First-principles data

rev-vdW-DF2//r2SCAN+rVV10 predicts that the reaction Zn* + THF(g) → Zn(THF)* at a top Zn atom (originally bonded to 4 F and 1 O) on fluorinated wz-ZnO(10-10), 11.9 F nm⁻² (1.34 nm² cell) (remark: not checked against measurements; the surface is metastable, as it has a lower form) has a reaction energy for uptake of the ligand of -0.84 eV.
DFT (r2SCAN) predicts that La on Hf's site at the I2 stacking fault on (0001) in Hf (P63/mmc) (remark: not checked against measurements) has a segregation energy at the site closest to the fault plane (negative = bound) of -0.356 eV.
DFT (r2SCAN) predicts that a substitutional nitrogen impurity (N_O) in an amorphous oxide of Ga and Zn in the atomic ratio 2:1 (charge 0, with N bonded to Ga at 1.86 Å, Ga at 1.93 Å, Zn at 1.96 Å) (remark: a learned potential made the glass) has a Bader charge of that N of -1.16 e.
ωB97M-V//r2SCAN+rVV10 gives bis(ethylbenzene)molybdenum adsorbed on a full inhibitor layer of bis(dimethylamino)dimethylsilane (bound by SiMe2(NMe2)2 + H* → SiC4H12N* + C2H7N; 2.1 per nm²) on amorphous SiO2 with 4.1 OH per nm² (1.45 nm² cell) (remark: not checked against measurements; one patch of a glass that a learned potential made; the slab has a lower form) an energy of molecular adsorption, with negative values meaning bound of -1.01 eV.